DFT results

Calculations on the reaction Nb(CH3)2* → Nb(CH3)* + CH3* on Si-terminated NbSi2(10-12) with harmonic transition-state theory on r²SCAN+rVV10//rev-vdW-DF2 (remark: the same calculation in rev-vdW-DF2 missed its lab check on barriers) yield a log10 of the reverse reaction rate per site in s⁻¹ at unit coverages and 300 °C of 6.3. With r2SCAN, we obtain for a hydroxyl's H at interstitial H (charge +1) in a-InGaZnO (In:Ga:Zn = 10:1:1) (remark: such values missed their lab check, which had only other elements; a learned potential made the glass; some sites aren't minima in HSE06; some sites include a lasting rearrangement of the glass) an arithmetic mean of the ²H C_Q magnitudes at 15 sites of 0.235 MHz, a smallest absolute ²H quadrupole coupling constant C_Q among 15 sites of 0.121 MHz, a magnitude of the ²H NQCC C_Q, highest of 15 sites of 0.282 MHz, a 1σ width of the distribution of ²H quadrupolar coupling (C_Q) magnitudes over 15 sites of 0.049 MHz, a size of the quadrupole coupling C_Q of ²H (mean over the 4 sites where its O is bonded to 2 In) of 0.257 MHz and an absolute ²H quadrupole coupling constant C_Q, averaged over the 4 sites where the attached O is coordinated by 2 In and 1 Zn of 0.225 MHz. With r2SCAN, we obtain for a surface vacancy on hcp Ru(101̄2) (non-reconstructed surface, lowest-γ termination) (remark: not checked against measurements; uses lower magnetic states in which it wasn't relaxed) a Vineyard frequency prefactor, hop along [010] of 3.6 THz and an absolute value of the imaginary vibrational frequency at the transition state, along [010] of 2.5 THz. With LAK on r²SCAN geometries, we obtain for a Ga atom (bonded to 5 O at 1.87 to 2.06 Å) in a-InGaZnO (In:Ga:Zn = 1:4:1) (sample 2, generated by quenching, no defect introduced) (remark: such values missed their lab check; a learned potential made the glass) a ⁷¹Ga quadrupolar coupling constant C_Q of 11.0 MHz.